Computed values

With DFT-r2SCAN, we obtain for Cu₂GaBTe₄ (space group I4̄) (+1% uniaxial deformation along [100]) a lattice constant c of 11.40 Å, a density of 6.081 g/cm³, a mean distance to the nearest neighbour of 2.417 Å, a shortest distance from Ga to its first shell of neighbours of 2.632 Å, a longest distance from Ga to its first shell of neighbours of 2.634 Å and a mean transverse strain of -0.326 %.

Calculations on GeSi₄C₅ (space group I4̄m2) (using the SnSi₄C₅ cell parameters) with DFT-r2SCAN yield a calculated smallest direct gap of 1.984 eV.

Calculations on ZnSi (space group P21/m) with PET-OMat-S (machine-learned potential) yield a formation energy of 0.20 eV per atom.

With DFT-PBEsol, we obtain for K2MgCdAs2 (space group P-4m2) a lowest optical phonon at the zone centre (negative if imaginary) of 84.38 cm⁻¹.

With r²SCAN+rVV10, we obtain for Cu₃Sn (space group P6₃/mmc) (+1.5% shear deformation between [11̄00] and [112̄0]) (remark: doubtful) a density of states within about 0.2 eV of the Fermi level of 0.276 states/eV per atom.

With rVV10, we obtain for Hf₂NbSe₂Te₄ (space group P3m1) a lowest optical phonon at the zone centre (negative if imaginary) of 18.46 cm⁻¹.

Calculations on Ag₂ZnGeS₂Te₂ (space group Fmm2) (using the Ag₂ZnSnS₂Te₂ cell parameters) with DFT-HSE06 yield a calculated band gap of 0.15 eV.

Calculations on HfRuIrAl (space group F4̄3m) (-1% uniaxial deformation along [111]) with MACE-MPA-0 (machine-learned potential) yield an energy relative to the unstrained cell of 1.507 meV/atom and a uniaxial stress, positive in tension of -3.151 GPa.

With BEEF-vdW, we obtain for Pt₅Au (space group P4/mmm) (under biaxial strain of +2.4% in the (001) plane) (remark: without LO-TO splitting) a highest zone-center phonon of 170 cm⁻¹.

Calculations on Cd₃SnSe₄ (space group I4̄2m) with DFT (LDA) yield a hole mass (harmonic mean over directions) of 0.681 m_e.

Calculations on SrAl₂S₂Se₂ (space group Cccm) with PET-OMat-S (machine-learned potential) yield a shear modulus (Hill average) of 19.72 GPa, a Young's modulus (Hill average) of 49.26 GPa, a highest zone-centre vibration of the computed cell of 467.2 cm⁻¹, a Poisson's ratio (Hill average) of 0.249, a longitudinal speed of sound in a polycrystal of 4.216 km/s and a transverse speed of sound in a polycrystal of 2.437 km/s.

With HISS+SOC, we obtain for Be₂Zn₂S₃Se (space group Pm) a calculated smallest direct gap of 4.229 eV.

With HSE06+D3(BJ), we obtain for HfZrSnS6 (space group Cm) (+2% biaxial strain in the (001) plane) a calculated band gap of 1.14 eV.

With DFT-r2SCAN, we obtain for RbAuH2I4 (space group I222) (on the lattice of RbAgH2I4) a lowest optical phonon at the zone centre (negative if imaginary) of -51.33 cm⁻¹, a mean electronic relative permittivity of 4.090 and a long-wavelength refractive index (mean over directions) of 2.022.

Calculations on AgCuGa₂O₄ (space group P6̄m2) with DFT-HSE06 yield a calculated smallest direct gap of 3.075 eV.

Calculations on MgSe2 (space group Pnnm) with DFT-PBEsol (remark: without LO-TO splitting) yield a highest zone-center phonon of 273 cm⁻¹.